First-principles data

We ran HSE06 hybrid DFT on a (10-10) slab of CrPdP (P-62m) (slab thickness = 10.9 Å) and found that its magnetic moment per atom is 1.09 μ_B/atom.
We ran r2SCAN+SOC on a (110) slab of LaYGa<sub>2</sub> (P4/mmm) (slab thickness = 20.5 Å) (remark: doubtful: it includes the strain energy of another functional's geometry) and found that its surface energy σ is 1.00 J m⁻².
When a neutral Mn<sub>Pd</sub> center (4-fold site) in Ca<sub>2</sub>MnPd<sub>3</sub>As<sub>4</sub> (P-4m2) (30-atom simulation cell, with respect to the elemental phases) is calculated with r2SCAN meta-GGA, the formation enthalpy is 0.37 eV.
When a (010)-oriented slab of Ti<sub>3</sub>V<sub>2</sub>C<sub>5</sub> (thickness of about 8 Å, with substitution of the outermost Ti by Cr) is calculated with MVS, the magnetic moment per atom is 0.23 μ_B/atom.
When a S<sub>O</sub> center (site 3 of 4) in Be<sub>2</sub>La<sub>2</sub>O<sub>5</sub> (C2/c) (1/20 substitution) is calculated with HSE06 hybrid DFT, the calculated maximum bandgap in the neighbourhood of the Fermi energy is 5.016 eV and the calculated HOMO-LUMO gap is 5.016 eV.
When a (0001) slab of ilmenite-type ZnSnO<sub>3</sub> (slab thickness = 9.4 Å) is calculated with r2SCAN meta-GGA, the CBM depth below vacuum is 4.33 eV.
When the (11-20) surface of Ta2WMoP4 (P-6m2) (6.5 Å film) is calculated with DFT (PBEsol), the electron work function is 4.39 eV.
We ran HISS+SOC on a (100) slab of Cs<sub>2</sub>SnCl<sub>3</sub>Br (I4mm) (slab thickness = 5.5 Å) and found that its calculated electronic band gap is 3.99 eV.
When a neutral N interstitial in Sc3Ni7B2 (C2/m) (36-atom cell, from the pure elements) is calculated with DFT-LDA (remark: doubtful: it includes the strain energy of another functional's geometry), the formation enthalpy is -1.26 eV.
When In5GaAl2N2P6 (Cm) is calculated with GFN1-xTB (tight binding) (remark: doubtful: it includes the strain energy of another functional's geometry), the Ga<sub>3</sub>AlNP<sub>3</sub>–In<sub>3</sub>AlNP<sub>3</sub> mixing energy (R3m endmembers as reference) is -64.70 meV/atom.
When AsSb2P3 (Cm) is calculated with r2SCAN+D3(BJ), the AsP<sub>5</sub>–AsSb<sub>5</sub> mixing energy (Cm endmembers as reference) is 59.81 meV/atom.
We ran r2SCAN meta-GGA on a neutral V<sub>Zn</sub> center in CaZn (Cmcm) (24-atom supercell) and found that its largest displacement of a host atom is 0.126 Å.
When Hf3ZrNi6 (Cm) is calculated with N12, the calculated electronic band gap is 0.00 eV.
When a Pt<sub>Ge</sub> center in Hf<sub>4</sub>Co<sub>7</sub>Ge<sub>6</sub> (Im-3m) (1/12 substitution) is calculated with DFT (PBEsol), the energy of substitution is 0.80 eV.
When AgIn<sub>6</sub>Au<sub>5</sub>Sn<sub>3</sub> (P1) is calculated with r2SCAN meta-GGA, the a-axis lattice constant is 4.632 Å, the b-axis length is 8.091 Å and the c-axis lattice parameter is 10.40 Å.
When a (100) slab of CuSn<sub>2</sub>GaO<sub>4</sub> (C2/m) (slab thickness = 11.3 Å) is calculated with HISS (remark: doubtful: it includes the strain energy of another functional's geometry), the surface energy σ is 0.19 J m⁻².